We ran r2SCAN on HSE06 geometries on a beryllium substitutional on aluminum in corundum (aluminium oxide) (charge 0, spin 1/2, about C1 symmetry) and found that its sum of Al atomic spin populations is -0.02 electrons, its sum of Be atomic spin populations is 0.00 electrons and its sum of O atomic spin populations is 1.02 electrons.